First-principles data

* As2GaIn4P3 (R3m, #160): HSE theoretical smallest direct gap 0.713 eV
* As4Se4Br3Cl (Cm): HISS theoretical smallest direct gap 1.904 eV
* In2O2Sr2Te3 (C2/m, #12), at the lattice parameters of Sr2Bi2O2Te3: HSE theoretical smallest direct gap 1.303 eV
* Ga2S3 (I41md, #109): HSE theoretical smallest direct gap 3.751 eV; vs expt.: Ga2S3 (Cc): band gap = 3.4 eV
* zincblende CdSe (F-43m, #216), uniaxial strain ε = -1.5% along [111]: MN15 theoretical smallest direct gap 2.436 eV; vs expt.: unstrained CdSe (sphalerite, F-43m): band gap = 1.7 eV (300 K, direct)
* GeMg2O4 (Fd-3m, #227), +2% equibiaxial strain in (001), other strain components zero: GLLB-SC theoretical smallest direct gap 5.870 eV; vs expt.: GeMg2O4 (spinel, Fd-3m): optical gap = 5.1 eV (film, spectroscopic ellipsometry)
* Sr2MoO5 (C2), at 6 GPa: DD-PBE0 theoretical smallest direct gap 5.798 eV
* Mg4PbSeTe4 (I4/mmm, #139): HSE theoretical smallest direct gap 1.391 eV
* N2Sn (Pa-3, #205): DD-r²SCANH theoretical smallest direct gap 2.682 eV
* B2CaHfO6 (R-3c, #167), -3.6% (0001) biaxial strain: PBE0+SOC theoretical smallest direct gap 7.654 eV
* BaAl2ZrO6 (P-3m1), on the lattice of PbAl2ZrO6: HSE theoretical smallest direct gap 3.873 eV
* KCuO (Cmcm): HSE03 theoretical smallest direct gap 2.339 eV, shear modulus (Hill average) 8.11 GPa, Young's modulus (Hill average) 22.11 GPa, Poisson's ratio (Hill average) 0.362, longitudinal speed of sound in a polycrystal 3.551 km/s, transverse speed of sound in a polycrystal 1.649 km/s